Calculated properties

Q: What does r2SCAN give for W substituting for Hf in monoclinic hafnium oxide (charge state +2)?
A: The smallest eigenvalue of the on-site force-constant matrix of W is 35.9 eV/Å², the intermediate principal value of the onsite force-constant tensor Φ_ii of the tungsten atom is 37.8 eV/Å² and the maximum principal value of the onsite force-constant tensor Φ_ii of the tungsten atom is 39.6 eV/Å².

Q: What does DD-PBE0 give for the N-for-O substitution in amorphous Ga-Zn oxide with 1 Ga to every 2 Zn (O site, host d(O–Zn) = 1.95, 1.97, 2.00, 2.02 Å, E_F = E_CBM, μ = ½E(N₂) and ½E(O₂)) (remark: a learned potential made the glass; not checked against measurements, and a related check on crystals missed; one site in one model)?
A: The formation energy at charge +1 is 6.30 eV and the formation energy at charge -1 is 3.29 eV.

Q: What does HSE06 ΔSCF on r²SCAN geometries give for As substituting for N next to As substituting for N in wurtzite gallium nitride (charge 0, atom: Ga with 2 N at 1.91 Å and 2 As at 2.25 to 2.26 Å, 2.3 Å from the defect) (remark: such values missed their lab check, which had only other elements)?
A: The binding-energy shift of the Ga 2p photoemission peak from its position in the defect-free material is -0.33 eV.

Task: estimate the RPBE + Boltzmann transport result for B20 RhSi in P213 (remark: the same calculation in r2SCAN missed its lab check).
Answer: electron mean free path at 295 K, ρλ/ρ_ph 10.3 nm and current-weighted average mean free path of electrons at 295 K 14.5 nm

Q: What does HSE06 give for C substituting for O next to F substituting for O in cubic indium oxide (lowest-energy configuration for each charge state) (remark: the pair may not be bound; its two charges lie on unlike sites or axes; not checked against measurements)?
A: The CTL (+3/+1) referenced to the valence band edge, cell volume changed hydrostatically by -1.5% is 2.327 eV, the CTL (+3/+1) referenced to the valence band edge, cell volume changed hydrostatically by +1.5% is 2.464 eV, the charge transition level ε(+3/+1) relative to the VBM at -2% biaxial strain in the (001) plane, most favorable defect orientation is 2.215 eV, the charge transition level ε(+3/+1) relative to the VBM at +2% biaxial strain in the (001) plane, most favorable defect orientation is 2.447 eV, the ε(+3/+1) − E_VBM for the lowest-energy orientation under [110] uniaxial stress at -1% strain is 2.373 eV and the ε(+3/+1) − E_VBM for the lowest-energy orientation under [110] uniaxial stress at +1% strain is 2.371 eV.

Task: estimate the r2SCAN result for wurtzite AlN with Mg on 8.33% of the cation sites and O on 8.33% of the anion sites (relaxed lattice parameters and positions (zero stress), one Al₄₄Mg₄N₄₄O₄ SQS, no configurational averaging).
Answer: piezoelectrically stiffened longitudinal sound velocity along the c axis 10.80 km/s

Task: estimate the RPBE on r²SCAN geometries result for an extra Mo atom in amorphous Ni50Zr50 (relaxed from the largest voids, mean over sites) (remark: not checked against measurements; a learned potential made the glass).
Answer: heat of solution relative to bulk Mo 0.86 eV and solution energy at the easiest hop's saddle against bulk Mo 1.69 eV

Task: estimate the optB88-vdW//r²SCAN+rVV10 result for H2 adsorbed on a full inhibitor layer of (dimethylamino)trimethylsilane (bound by SiMe3(NMe2) → SiC5H14N* + ½ H2; 2.0 per nm²) on clean (110) surface of molybdenum (simulation cell cross-section 1.54 nm²) (remark: r2SCAN+rVV10 missed its lab check on layers' densities and losses).
Answer: molecular adsorption energy (negative if bound) -0.05 eV

Q: What does transition-state theory on PBE0-D3(BJ) give for the gas-phase reaction Rh(MeCp)(C2H4)2 + H2 → RhH(C2H4)2 + MeCpH (remark: not checked against measurements; the saddle lies below the separated products; oxidative addition wasn't searched)?
A: The log10 of the rate per molecule in s⁻¹ at a co-reactant partial pressure of 100 Pa and 200 °C is -12.9, the log10 of the rate per molecule in s⁻¹ at a co-reactant partial pressure of 100 Pa and 300 °C is -10.0 and the log10 of the rate per molecule in s⁻¹ at a co-reactant partial pressure of 100 Pa and 400 °C is -7.9.

Task: estimate the r2SCAN result for an In atom (neighbours O at 1.99, 2.03, 2.10 and 2.13 Å; nearest metal Zn at 3.16 Å; 2.36 Å from the defect) at an O vacancy (charge +2; the missing O was bonded to 1 In, 1 Ga and 2 Zn; nearest metals Zn at 2.1 Å, Zn at 2.2 Å, In at 2.4 Å, Ga at 2.5 Å and In at 3.0 Å) in amorphous In-Ga-Zn-O (In:Ga:Zn = 2:1:3) (remark: not checked against measurements; a learned potential made the glass; without the cell's charged background, about 0.2 eV higher per unit of positive charge; with the core hole its sign may differ).
Answer: In 1s binding energy shift without final-state effects, relative to the In average in the defect-free film 0.07 eV and change in the atom's initial-state In 1s binding energy on introducing the defect 0.76 eV

Q: What does r²SCAN+rVV10//rev-vdW-DF2 give for Si-terminated TiSi(210) (lattice constants b < c < a) with adsorbed NH₂ (remark: the same calculation in rev-vdW-DF2 missed its lab check)?
A: The energy of formation from NH₃(g) and H₂(g) is -0.74 eV.

Task: estimate the rev-vdW-DF2//r²SCAN+rVV10 result for the reaction SiH3CH3(g) → SiH3* + CH3* (dissociative adsorption; SiH3 goes to the Ge atom and CH3 to the Si atom) at the two atoms of one dimer (bare Si and bare Ge) on otherwise H-passivated Si(001)-2×1 surface (periodic surface cell, 2.36 nm²) (remark: not checked against measurements).
Answer: reactant adsorption energy (negative if bound) -0.51 eV and product energy referenced to the separated reactants -1.93 eV

Task: estimate the ωB97M-V//ωB97X-D3(BJ) result for the gas-phase reaction CoCp(CO) + Si(CH3)(OSiH3)3 → Co(Si(OSiH3)3)(CH3)Cp(CO) (second reactant: a molecular model of a methyl; surface modeled: a low-k organosilicate) (remark: not checked against measurements; another of the model's groups binds in the highest saddle, which may lie too low).
Answer: enthalpy of activation at 298 K (singlet pathway, from separated reactants) 58.0 kJ/mol

Q: What does r²SCAN molecular dynamics give for the recoil ejection of N from the surface of rearranged form of bare β-Si3N4(0001) (N atom 0.46 Å below the topmost atom, with 3 N-Si bonds to the surface, 11.79 eV recoil along the outward surface normal, 1.50 nm² cell, 0 K, single trajectory)?
A: The kinetic energy of the nitrogen atom's motion normal to the surface at 4.33 fs into the trajectory is 10.00 eV, the kinetic energy of the nitrogen atom's motion normal to the surface at 9.3 fs into the trajectory is 6.59 eV, the kinetic energy of the nitrogen atom's motion normal to the surface at 14.44 fs into the trajectory is 4.08 eV, the kinetic energy of the nitrogen atom's motion normal to the surface at 22.12 fs into the trajectory is 2.41 eV, the kinetic energy of the nitrogen atom's motion normal to the surface at 33.04 fs into the trajectory is 1.22 eV and the kinetic energy of the nitrogen atom's motion normal to the surface at 48.13 fs into the trajectory is 0.61 eV.

Task: estimate the HISS result for C on the O site near the a-SiO₂/a-InGaZnO₄ heterointerface (interface model 2) (depth in a-InGaZnO₄ = 6.6 Å, relative to interface 1) (remark: one site in one model; shallow levels aren't counted; includes a wider rearrangement of the stack).
Answer: lowest-formation-energy charge state with the Fermi level at the valence band edge of amorphous InGaZnO₄ 4 e and charge state of lowest formation energy at the conduction band minimum of amorphous InGaZnO₄ -2 e

Task: estimate the CCSD(T)//ωB97X-D3(BJ) result for gaseous YCl3(AsH3) (name: (arsine)trichloroyttrium) (remark: not checked against measurements).
Answer: first vertical ionization energy 11.15 eV, adiabatic IP 9.76 eV, vertical electron affinity (VEA) 0.37 eV, adiabatic EA 1.02 eV and VDE (anion) 1.42 eV